Computed values

RPBE gives the (01-12) Zr2GdN3 surface [P-3m1, #164] (slab: large) a DFT (RPBE) adsorption energy for H* of -0.19 eV.
RPBE predicts that the (11-20) surface of Fe2Co [P-3m1] has a DFT (RPBE) adsorption energy for H* of -0.47 eV, a DFT (RPBE) adsorption energy for N* of -0.63 eV and a hydrogen adsorption energy minus nitrogen adsorption energy calculated with the RPBE functional of 0.16 eV.